Simulation summary

crystal	functional	remark	Al–Br bond length in the adsorbate [angstrom]	longest Al–C bond in the adsorbed species [angstrom]	Al–H bond length in the adsorbate [angstrom]
AlH(CH₃)₂Br adspecies on the Al termination of Al₃Ti(110)	rev-vdW-DF2	some starts fell apart, so it may be short-lived	2.54	2.14	1.83